First-principles data

transition-state theory on RPBE with r²SCAN+rVV10's prefactor predicts that an Y adatom on Pt(111) (remark: the same calculation in r2SCAN+rVV10 missed its lab check on barriers) has a k_hop per path along the easiest direction (T = 25 °C) of 1e+10 s⁻¹, a k_hop per path along the easiest direction (T = 100 °C) of 2.9e+10 s⁻¹ and a k_hop per path along the easiest direction (T = 250 °C) of 9.8e+10 s⁻¹.

transition-state theory on PBEsol gives a H adatom on Mo(100) (remark: the same calculation in r2SCAN+rVV10 missed its lab check on barriers; the search for paths was incomplete; a saddle lies slightly off the traced path; the prefactor is assumed, and may be tenfold off) a k_hop per path along the easiest direction (T = 25 °C) of 3.5e+09 s⁻¹, a k_hop per path along the easiest direction (T = 100 °C) of 2e+10 s⁻¹, a k_hop per path along the easiest direction (T = 250 °C) of 1.5e+11 s⁻¹ and a k_hop per path along the easiest direction (T = 400 °C) of 5.1e+11 s⁻¹.

transition-state theory on r²SCAN+rVV10 gives an isolated W adatom on 2 ML of pseudomorphic Cu on Ru(0001) (remark: not checked against measurements; the adatom is metastable, as it's lower once it enters or rearranges the surface; it's partly embedded in the top layer; functionals disagree on its spin; the added element's arrangement is assumed; the prefactor is assumed, and may be tenfold off) a k_hop per path along the easiest direction (T = 25 °C) of 7.8e+06 s⁻¹, a k_hop per path along the easiest direction (T = 100 °C) of 1.5e+08 s⁻¹, a k_hop per path along the easiest direction (T = 250 °C) of 4.7e+09 s⁻¹ and a k_hop per path along the easiest direction (T = 400 °C) of 3.4e+10 s⁻¹.

transition-state theory on PBEsol gives one adsorbed W atom on a (0001)-oriented Ti substrate compressed by 1.5% along both in-plane directions (remark: not checked against measurements; the program warned about an electronic state; functionals disagree on its spin) a k_hop per path along the easiest direction (T = 25 °C) of 5.9e+08 s⁻¹, a k_hop per path along the easiest direction (T = 100 °C) of 2.9e+09 s⁻¹, a k_hop per path along the easiest direction (T = 250 °C) of 1.7e+10 s⁻¹ and a k_hop per path along the easiest direction (T = 400 °C) of 4.7e+10 s⁻¹.

transition-state theory on PBEsol with r²SCAN+rVV10's prefactor gives a Pb adatom on Ir(100) (remark: the same calculation in r2SCAN+rVV10 missed its lab check on barriers) a k_hop per path along the easiest direction (T = 25 °C) of 460 s⁻¹, a k_hop per path along the easiest direction (T = 100 °C) of 38000 s⁻¹, a k_hop per path along the easiest direction (T = 250 °C) of 5.6e+06 s⁻¹ and a k_hop per path along the easiest direction (T = 400 °C) of 9.1e+07 s⁻¹.

transition-state theory on rev-vdW-DF2 with r²SCAN+rVV10's prefactor predicts that a Hf monomer on bare TaC(100) (remark: the same calculation in r2SCAN+rVV10 missed its lab check on barriers; only a scale, as the barrier is under 3 kT) has a k_hop per path along the easiest direction (T = 250 °C) of 6.5e+10 s⁻¹ and a k_hop per path along the easiest direction (T = 400 °C) of 1.2e+11 s⁻¹.

transition-state theory on PBEsol with r²SCAN+rVV10's prefactor gives a Sb adatom on Ag(100) (remark: the same calculation in r2SCAN+rVV10 missed its lab check on barriers) a k_hop per path along the easiest direction (T = 25 °C) of 0.070 s⁻¹, a k_hop per path along the easiest direction (T = 100 °C) of 36 s⁻¹, a k_hop per path along the easiest direction (T = 250 °C) of 46000 s⁻¹ and a k_hop per path along the easiest direction (T = 400 °C) of 2.4e+06 s⁻¹.

transition-state theory on PBEsol with r²SCAN+rVV10's prefactor predicts that a single sodium adatom on the silicon (100)-(2×1) surface with one chlorine atom bonded to every dimer atom (remark: the same calculation in r2SCAN+rVV10 missed its lab check on barriers) has a k_hop per path along the easiest direction (T = 25 °C) of 280 s⁻¹, a k_hop per path along the easiest direction (T = 100 °C) of 26000 s⁻¹, a k_hop per path along the easiest direction (T = 250 °C) of 4.5e+06 s⁻¹ and a k_hop per path along the easiest direction (T = 400 °C) of 7.9e+07 s⁻¹.